crystal & case & method & remark & reverse activation barrier from the separately adsorbed products [eV] \\
\hline
reaction Mo(CH3C(O)CC(CH3)O)(acac)* → Mo(acac)* + CH3C(O)CC(CH3)O* on Mo(110) precovered with 11.4 O per nm² & 1.75 nm² cell, acac: acetylacetonate & RPBE//rev-vdW-DF2 & the layer has a lower arrangement that the search missed; the layer rearranges into a higher form than its reference, and a lower one may exist; the barrier may be too low, as DFT didn't follow the whole path & 3.40 \\
elementary step CH3CH2OH* → CH3CHOH* + H* on F-covered Ru(0001) with 11.8 preadsorbed F atoms per nm² & periodic surface cell of 1.02 square nanometres & rev-vdW-DF2 & this method missed its lab check on clean surfaces' barriers; includes a transfer of charge that depends on the cell, and is probably overstated & 1.40 \\